We ran hybrid DFT (HSE06) on N interstitial migration in rhombohedral YOF (R3̄m) (q = -3) (remark: In r2SCAN a form with the displaced host atom further from the guest, or the host further rearranged, lies up to 0.5 eV below the lowest compact form; In r2SCAN the search met a form with two or more host atoms on other elements' sites, 1.3 eV under the path's top) and found that its migration barrier in the (0 0 1) plane is 2.34 eV. When GaS (R3̄m) is calculated with r2SCAN+rVV10, the energy per unit area required to peel a layer from the bulk is 15.4 meV/Å^2, the per-atom exfoliation energy is 43 meV atom⁻¹, the monolayer IP is 6.45 eV and the 1L electron affinity is 3.48 eV. When interstitial N in Mg3WN4 (Pmn21) is calculated with DD-RSH-CAM (remark: further charges may be stable), the trap level Et − Ev (3+/2+) is 0.23 eV, the trap depth Ec − Et (3+/2+) is 5.35 eV, the trap level Et − Ev (2+/1+) is 0.90 eV, the trap depth Ec − Et (2+/1+) is 4.67 eV, the trap level Et − Ev (1+/0) is 1.84 eV and the trap depth Ec − Et (1+/0) is 3.73 eV. When a Ca-on-Bi antisite in CaBi₂HfO₆ (R3) (Wyckoff 3a (0, 0, 0.22), at the chemical potential limit that most favors the defect) is calculated with r2SCAN with HSE06 band edges, the defect formation energy at the valence band maximum (q = -1) is 1.71 eV. We ran r2SCAN with HSE06 band edges on Co on Hf's site in CuInHfS4 (Imma) and found that its trap level Et − Ev (0/1-) is 0.02 eV, its trap depth Ec − Et (0/1-) is 1.28 eV, its trap level Et − Ev (1-/2-) is 1.18 eV and its trap depth Ec − Et (1-/2-) is 0.11 eV. We ran DFT (r2SCAN) on the (001) surface of YAgSb2 (P4/nmm) (ending in 2 Sb over Y) and found that its vacuum work function is 5.1 eV. When the (101̄1) surface of CaCu5-type LaNi₅ (P6/mmm) (a half-occupied layer of Ni termination above LaNi₂) is calculated with DFT (r2SCAN), the vacuum work function is 3.4 eV. In experiments on LaNi5 (phase not stated), the work function is 3.47 eV (1200 to 1450 K, thermionic, at maximum emission current, thermionic emission). We ran r2SCAN+rVV10 on the (101) surface of CdBeTe₂ (I4̄2d) (a half-occupied layer of Te termination above Cd) and found that its outward relaxation of surface Te atoms relative to the slab center is 0.13 Å.